Calculated properties

Crystal, Space group, Case, Method, Density of states within about 0.4 eV of the Fermi energy [states/eV per atom]
Ta5TiC5Si, Cm, "substitutional O impurity at the C site (site 4 of 5), 20% O", OFR2, 0.357
indium monobismuthide, P4/nmm, "substitutional Si impurity at the Bi site, 25% Si", TM, 0.480
ZrPt2Se4Te2, P3m1, "neutral Se-on-Te antisite defect (next to 3 Pt), 36-atom cell", r2SCAN+D3(BJ), 0.203
Y4Au3Zn, P4/mmm, -, optB86b-vdW, 0.747